Computed values

| compound | space group | case | method | result |
|---|---|---|---|---|
| Pt₁₂Al₃Ga | P4̄2m | - | DFT (PBEsol) | near-Fermi-level density of states (DOS, window half-width ≈ 0.4 eV) 0.521 states/eV per atom; enthalpy of mixing ΔH_mix from the I4/mcm end members Pt₃Al and Pt₃Ga -0.032 meV per atom |
| IrAsTe | P2₁/c | - | hybrid DFT (HSE06) | theoretical minimum direct energy gap 1.253 eV |
| Ti2Pd2Sn | R-3m | (10-11) surface, 3.7 Å film | MS0 | theoretical band-gap energy 0.00 eV |
| SrCaBi2O6 | R3 | - | DFT-LDA | orientationally averaged effective hole mass (harmonic average) 1.175 m₀ |
| ZrTa2N | P4/nmm | B substituting for N, 1 in 8 | DFT (r2SCAN) | a-axis lattice constant 3.331 Å; lattice constant c 11.22 Å; mean distance between the dopant and its 6 nearest neighbours 2.323 Å; ΔV_atom/V_atom 1.039 % |
| Sc₃Ga₂N₅ | Immm | (0 0 1) surface plane, 7.7 Å film | r²SCAN+SOC | theoretical minimum direct energy gap 0.183 eV |
| Y₃Ni₂AuIn₃ | P6̄2m | (101̄0) surface plane, 13.0 Å film | vdW-DF2 | theoretical band-gap energy 0.00 eV |
| MgPt₆Pd | Fm3̄m | aluminum replacing magnesium, 1 in 4 | DFT (PBEsol) | near-Fermi-level density of states (DOS, window half-width ≈ 0.4 eV) 0.973 states/eV per atom |